Task: estimate the DD-RSH-CAM result for Vac_Ag in Ag2BeSnS4 [No. 82] (on the 2a site, fractional coordinates 0, 0, 0) (remark: further charges may be stable).
Answer: transition level ε(+/-) measured from the VBM 0.18 eV and transition level ε(+/-) measured down from the CBM 2.34 eV

Task: estimate the hybrid DFT (HSE06) result for Ga vacancy in ZnGa2O4 [Imma] (site 4e at 0 0.25 0.63) (remark: further charges may be stable).
Answer: transition level ε(2-/3-) measured from the VBM 1.50 eV and transition level ε(2-/3-) measured down from the CBM 1.87 eV

Task: estimate the r²SCAN with HSE06 band edges result for Ge_Be in chalcopyrite BeGeN2 (remark: further charges may be stable).
Answer: transition level ε(2+/0) measured from the VBM 3.64 eV and transition level ε(2+/0) measured down from the CBM 0.82 eV

Q: What does hybrid DFT (HSE06) give for Ga_Nb in Ba2GaNbO6 [No. 225]?
A: The transition level ε(-/2-) measured from the VBM is 0.89 eV and the transition level ε(-/2-) measured down from the CBM is 3.92 eV.